diamond cubic Si (space group Fd-3m), C on Si's site next to interstitial C, charge -1, spin 1/2, about C2v symmetry, nucleus: Si with 1 C at 1.89 Å and 3 Si at 2.35 to 2.42 Å, 1.89 Å from the atom with the most spin, mean of 2 alike
functional: DD-PBE0 on HSE06 geometries
net spin within the atom's Voronoi cell: 0.012 electrons